Calculated properties

MACE-MPA-0 (machine-learned potential) gives c-silicon a calculated Vickers hardness (empirical relation) of 7.427 GPa, a longitudinal wave speed cL in a polycrystal of 8.158 km s⁻¹, an aggregate shear-wave velocity VS of 4.642 km s⁻¹ and a θD from the mean sound velocity of 561.9 K. In experiments on it, the Knoop hardness is 10.79 GPa (298 K), the longitudinal speed of sound is 9 km/s (anisotropic), the transverse speed of sound is 5420 m/s (average value) and the Debye temperature is 625 K (approximate value).
LDA predicts that Fe₃O₆S in R3 (15 GPa) has a mean density of states in a window of roughly ±0.2 eV centred on EF of 0.773 states/eV per atom, an electron spin polarization in an energy window around EF of -54.88 % and a max. atomic spin moment ms of 3.101 μB.